gallium zinc oxide (amorphous, 1 Ga per 1 Zn), O atom (bonded to 3 Ga and 1 Zn at 1.88 to 2.18 Å), quenched, defect-free, sample ID 6 by r²SCAN with semicore states (remark: such values missed their lab check; a learned potential made the glass) => electric quadrupole coupling constant C_Q of the O-17 nucleus 3.65 MHz
amorphous Ga-Zn oxide (Ga:Zn = 2:1), O atom (bonded to 2 Ga and 1 Zn at 1.82 to 1.89 Å), defect-free, quenched sample 4 by r²SCAN with semicore states (remark: such values missed their lab check; a learned potential made the glass) => electric quadrupole coupling constant C_Q of the O-17 nucleus 5.70 MHz
indium gallium oxide (amorphous, 2 In per 1 Ga), O atom (bonded to 2 In and 2 Ga; to 1 In and 2 Ga without the defect; 2.85 Å from the defect) at an O vacancy with one H 2.6 Å away (charge -1; as H on metal; the missing O was bonded to 2 In and 1 Ga; the metals nearest to the vacant site are In at 1.4 Å, In at 1.9 Å, Ga at 2.2 Å, In at 3.4 Å and In at 3.4 Å) by LAK on r²SCAN geometries (remark: such values missed their lab check; a learned potential made the glass; metals trap two of the electrons, and in HSE06 such forms are almost never as stable as charge +1) => electric quadrupole coupling constant C_Q of the O-17 nucleus 2.34 MHz
indium zinc oxide (amorphous, 5 In per 1 Zn), O atom (bonded to 2 In and 2 Zn; 2.90 Å from the defect) at interstitial H (charge -1; as a hydroxyl; nearest metals Zn at 2.2 Å, In at 2.4 Å, In at 2.5 Å, In at 2.7 Å and In at 3.1 Å) by HSE06 on r²SCAN geometries (remark: such values missed their lab check; a learned potential made the glass; the structure isn't a minimum in HSE06; it may ionize in a larger cell; metals trap two of the electrons, and in HSE06 such forms are almost never as stable as charge +1; includes a lasting rearrangement of the glass; the sign means little, as η is near 1) => electric quadrupole coupling constant C_Q of the O-17 nucleus -3.56 MHz